DFT results

Calculations on the band of the rock of CH3 bonded to Si (mixed with the antisymmetric Si-C stretch of CH3 bonded to Si; motion of the slab's own bonds; the 2nd highest in wavenumber of 3 such; 6 modes per cell) at the reacting site after the step O-H* + SiMe3(NMe2) → O-SiMe3* + HNMe2 on α-cristobalite SiO2(101) with 2.4 OSiMe3 and 2.4 OH per nm² (1.6 nm² cell) with rev-vdW-DF2 (remark: not checked against measurements; one of several forms of this termination; the product may have lower forms; less sure, as it couples to atoms that were held) yield a surface-normal component of the infrared intensity per cell of 29 km/mol.